Calculated properties

According to r2SCAN (on a learned potential's structures, which DFT didn't relax again where its forces were small, with any size correction from that potential's own relaxations), Ba8Zr5W2O24 in Cmmm (ion: Cu, by: interstitial, directions: 1) has a copper interstitial migration energy along the most favorable pathway of 4.54 eV. At the DFT (r2SCAN) level, Mg2Cr8Pd9Pt4Ag in P4/mmm shows a formation enthalpy of -0.36 eV atom⁻¹. At the DFT (r2SCAN) level, In7GaO12 in C2/c shows a crystal density of 6.98 g/cm^3, a formation energy with respect to competing phases of 19 meV atom⁻¹ and a cohesive energy per atom of 4.55 eV atom⁻¹. According to DFT (r2SCAN), Fe8Ga(20-1) in C2/m has a surface energy per unit area of 2.37 J/m2.